## GaN/Si3N4 heterostructure formed on the polar surfaces of GaN, N atom (bonded to 3 Ga at 1.81 to 1.88 Å; 3.0 Å from the defect's centre; 1.0 Å into the GaN from the interface at the N face (000-1) of GaN) at an N vacancy (charge +1; 3.3 Å into the GaN from the interface at the N face (000-1) of GaN) in a stack
HSE06 results
remark: one small model of the interface
ground-state IAO charge of N: -0.89 e

## HfO2 on In3GaZn2O8 (both amorphous), added N atom (bonded to 2 O at 1.21 to 1.25 Å and 1 In at 2.41 Å; 1.5 Å into the amorphous In3GaZn2O8 from the interface) at an O vacancy with added NH (charge +6; 0.7 Å into the amorphous In3GaZn2O8 from the interface) in a stack
HSE06 results
remark: one small model of the interface; includes a wider rearrangement of the stack; atoms move off their sites; the passivant doesn't stay bonded at the defect; a lower structure may be missing
ground-state IAO charge of N: 0.36 e

## Si3N4/Si(111), N atom (bonded to 3 Si at 1.76 to 1.77 Å; 3.4 Å from the defect's centre; 0.7 Å into the amorphous Si3N4 from the interface) at an N vacancy (charge 0; spin moment 1 μB; 1.2 Å into the amorphous Si3N4 from the interface) in a stack
HSE06 results
remark: one small model of the interface
ground-state IAO charge of N: -1.07 e